When C8CrTa4WZr2 (P-1) (+3% biaxial strain in (001), no Poisson relaxation) is calculated with MACE-MPA-0 (machine-learned potential), the energy relative to the unstrained cell is 43.90 meV/atom and the mean in-plane stress, positive in tension is 19.47 GPa.
When Co5Mo2Ni4W (Pmm2) is calculated with MS2, the calculated band gap is 0.00 eV.
We ran DFT-HSE06 on Mg4Sn3S7 (Imm2) and found that its calculated band gap is 0.62 eV.
We ran DFT-HSE06 on Au2CdZn (I4/mmm) (remark: doubtful: it includes the strain energy of another functional's geometry) and found that its energy of formation is -0.18 eV/atom.
When C2Co4IrRuSc2 (I4/mmm) is calculated with DFT-r2SCAN, the net moment is 0.44 μB/atom.
When GeMn3Sn2 (P6/mmm) (ferromagnetic (0001) planes stacked antiferromagnetically) is calculated with MGGAC, the net moment is 0.00 μB/atom.
We ran DFT-PBEsol on AuCu2Pd6Sn3 (Pmmm) (-2.25% (010) biaxial strain) and found that its lowest optical phonon at the zone centre (negative if imaginary) is 56.73 cm⁻¹.
We ran PBEsol+DMFT on Fe2CoNiB4 (Pm) (Pm order) and found that its largest lasting moment of a d shell in the paramagnet is 0.692 μB, its largest instantaneous moment of a d shell is 1.808 μB and its mass enhancement of the quasiparticles is 2.213.